Computed values

| crystal | symmetry | measured | theory | result |
|---|---|---|---|---|
| LaPtZn | P-6m2, hexagonal | - | r²SCAN | density 9.844 g cm⁻³; mean nearest-neighbour distance 2.785 Å; lattice parameter a 4.434 Å; length of lattice vector c 3.956 Å; ⟨dNN⟩ (Pt site, 3-fold coordination) 2.560 Å |
| InGa2AlP4 | C2/m, monoclinic | - | r²SCAN | density 4.728 g cm⁻³; mean nearest-neighbour distance 2.555 Å; lattice parameter a 13.76 Å; unit-cell parameter b 3.661 Å; length of lattice vector c 6.360 Å; lattice parameter β (conventional cell) 117.3 deg |
| W3Si2 | P4/mbm, tetragonal | - | PBEsol | density 14.22 g cm⁻³; mean nearest-neighbour distance 2.518 Å; lattice parameter a 6.574 Å; length of lattice vector c 3.284 Å; mean radius of the first coordination shell around the tungsten site 2.542 Å |
| Cs5F4Br | C2/m, monoclinic | - | HSE06 | density 4.104 g cm⁻³; mean nearest-neighbour distance 3.025 Å; lattice parameter a 14.42 Å; unit-cell parameter b 4.382 Å; length of lattice vector c 11.72 Å; lattice parameter β (conventional cell) 116.3 deg |
| CuZnVO4 | Cmcm | - | r²SCAN | density 5.273 g cm⁻³; mean nearest-neighbour distance 1.810 Å; lattice parameter a 5.711 Å; unit-cell parameter b 8.652 Å; length of lattice vector c 6.217 Å; average distance between Zn and its 6 nearest neighbours 2.106 Å |
| Sb4O2S2TeSe | Cm, monoclinic | - | r2SCAN+D3(BJ) | density 5.496 g cm⁻³; mean nearest-neighbour distance 2.328 Å; lattice parameter a 11.53 Å; unit-cell parameter b 4.101 Å; length of lattice vector c 10.39 Å; lattice parameter β (conventional cell) 103.7 deg |
| AgIn2S3I | Cm | - | HSE06 | density 4.608 g cm⁻³; mean nearest-neighbour distance 2.509 Å; lattice parameter a 13.71 Å; unit-cell parameter b 4.022 Å; length of lattice vector c 7.428 Å; lattice parameter β (conventional cell) 99.44 deg |
| TeBiI | P3m1 | density = 6.91 g/cm³, a = 4.31, c = 6.83 Å (CdI2 type (C6)) | r2SCAN+D3(BJ) | density 6.647 g cm⁻³; mean nearest-neighbour distance 3.118 Å; lattice parameter a 4.364 Å; length of lattice vector c 7.022 Å; ⟨dNN⟩ (Bi site, 6-fold coordination) 3.158 Å |
| Pb4GeCSn2 | R3m, rhombohedral | - | r²SCAN | density 7.400 g cm⁻³; mean nearest-neighbour distance 2.591 Å; lattice parameter a 4.457 Å; length of lattice vector c 45.04 Å; average nearest-neighbor distance for germanium atoms 1.923 Å; average nearest-neighbor distance for carbon atoms 1.923 Å |
| A15 Zr3Sn | Pm-3n | a = 5.65 Å (A15, rapidly quenched) | r²SCAN | density 7.281 g cm⁻³; mean nearest-neighbour distance 2.901 Å; lattice parameter a 5.635 Å; ⟨dNN⟩ (Zr site, 14-fold coordination) 3.275 Å |
| Na4CdN2 | R-3m | - | r²SCAN | density 3.223 g cm⁻³; mean nearest-neighbour distance 2.290 Å; lattice parameter a 4.363 Å; length of lattice vector c 21.79 Å; mean radius of the first coordination shell around the sodium site 2.714 Å |
| CsK3Au2Bi2 | Pm, monoclinic | - | r²SCAN | density 5.812 g cm⁻³; mean nearest-neighbour distance 3.155 Å; lattice parameter a 6.456 Å; unit-cell parameter b 6.952 Å; length of lattice vector c 7.165 Å; lattice parameter β (conventional cell) 109.4 deg |
| ScZrRuCu | Imm2, orthorhombic | - | PBEsol | density 7.538 g cm⁻³; mean nearest-neighbour distance 2.781 Å; average distance between Cu and its 8 nearest neighbours 2.782 Å |
| InGa3PBi3 | Amm2, orthorhombic | - | r²SCAN | density 6.694 g cm⁻³; mean nearest-neighbour distance 2.628 Å; lattice parameter a 4.388 Å; unit-cell parameter b 8.841 Å; length of lattice vector c 12.56 Å; ⟨dNN⟩ (Bi site, 4-fold coordination) 2.778 Å |
| Li3VO4 | P-43m, cubic | - | r²SCAN | density 2.695 g cm⁻³; mean nearest-neighbour distance 1.810 Å; lattice parameter a 4.373 Å; ⟨dNN⟩ (Li site, 4-fold coordination) 1.958 Å |
| Sc3C2 | R-3c | - | r²SCAN | density 3.462 g cm⁻³; mean nearest-neighbour distance 2.282 Å; lattice parameter a 5.724 Å; length of lattice vector c 16.12 Å; ⟨dNN⟩ (Sc site, 4-fold coordination) 2.318 Å |
| FrRb3I4 | Cmmm, orthorhombic | - | r²SCAN | density 3.816 g cm⁻³; mean nearest-neighbour distance 3.721 Å; lattice parameter a 10.70 Å; unit-cell parameter b 15.09 Å; length of lattice vector c 5.320 Å; ⟨dNN⟩ (Rb site, 6-fold coordination) 3.739 Å |
| ScAu2AgGa2 | P-3m1, trigonal | - | r²SCAN | density 10.75 g cm⁻³; mean nearest-neighbour distance 2.705 Å; lattice parameter a 4.453 Å; length of lattice vector c 6.174 Å; ⟨dNN⟩ (Sc site, 14-fold coordination) 3.017 Å |
| BaFeSO6 | P312, trigonal | - | r²SCAN | density 4.726 g cm⁻³; mean nearest-neighbour distance 1.803 Å; lattice parameter a 4.758 Å; length of lattice vector c 5.757 Å; ⟨dNN⟩ (S site, 6-fold coordination) 1.673 Å |
| Zr2Ti2PbGa | I4mm, tetragonal | - | r²SCAN | density 7.576 g cm⁻³; mean nearest-neighbour distance 2.812 Å; lattice parameter a 3.967 Å; length of lattice vector c 15.46 Å; ⟨dNN⟩ (Ga site, 9-fold coordination) 2.817 Å |
| ordered Zr0.25Hf0.75C | Cmmm, orthorhombic | - | r²SCAN | density 11.08 g cm⁻³; mean nearest-neighbour distance 2.323 Å; lattice parameter a 6.588 Å; unit-cell parameter b 9.316 Å; length of lattice vector c 3.294 Å; ⟨dNN⟩ (Hf site, 6-fold coordination) 2.325 Å |
| Sn5Si | P-62m | - | r²SCAN | density 6.834 g cm⁻³; mean nearest-neighbour distance 3.202 Å; lattice parameter a 5.635 Å; length of lattice vector c 5.493 Å; ⟨dNN⟩ (Sn site, 12-fold coordination) 3.294 Å |
| ZrMo5 | Cmmm, orthorhombic | - | r²SCAN | density 9.603 g cm⁻³; mean nearest-neighbour distance 2.744 Å; lattice parameter a 4.515 Å; unit-cell parameter b 9.678 Å; length of lattice vector c 4.519 Å; ⟨dNN⟩ (Zr site, 8-fold coordination) 2.805 Å |
| RbCdTlCl6 | P312, trigonal | - | HSE06 | density 3.443 g cm⁻³; mean nearest-neighbour distance 2.690 Å; lattice parameter a 6.838 Å; length of lattice vector c 7.326 Å; ⟨dNN⟩ (Rb site, 6-fold coordination) 3.348 Å |